{"formula": "ZrPtPdAu", "sg": "Pmmm", "xc": "LDA", "calculated band gap [eV]": 0.00}
{"formula": "Ba3SrGe2S8", "sg": "Pm", "xc": "r2SCAN+D3(BJ)-ATM", "calculated band gap [eV]": 2.93}
{"formula": "Ca2 F2 S1", "sg": "I4/mmm", "xc": "PBE0", "calculated band gap [eV]": 5.11}
{"formula": "Be3 Cd3 Se4 Te2", "sg": "P3m1", "xc": "HSE06", "calculated band gap [eV]": 1.21}
{"formula": "Al2BNP2", "sg": "Cm", "xc": "r2SCAN", "calculated band gap [eV]": 0.64}
{"formula": "Nb1 Rh1", "sg": "P21/m", "lab value": "Nb1 Rh1 (phase not stated): band gap 0 eV (a metal, no gap)", "xc": "PBEsol", "calculated band gap [eV]": 0.00}
{"formula": "Ge1 S2", "sg": "I-42d", "case": "+3% (001) biaxial strain", "lab value": "unstrained Ge1 S2 (amorphous): optical gap 3.15 eV", "xc": "TASK", "calculated band gap [eV]": 3.62}
{"formula": "Mg1 S1 Se1 Te2 Zn3", "sg": "Pm", "xc": "HISS", "calculated band gap [eV]": 1.67}
{"formula": "Sc2GaAlN4", "sg": "P3m1", "xc": "HSE12s", "calculated band gap [eV]": 4.08}
{"formula": "N3 Ti1 W2", "sg": "R32", "xc": "PBEsol", "calculated band gap [eV]": 0.00}
{"formula": "Ge1 S1 Se1", "sg": "Cc", "xc": "PBEsol", "calculated band gap [eV]": 1.82}
{"formula": "Fe1 Na1 S3", "sg": "R-3", "xc": "WC", "calculated band gap [eV]": 0.00}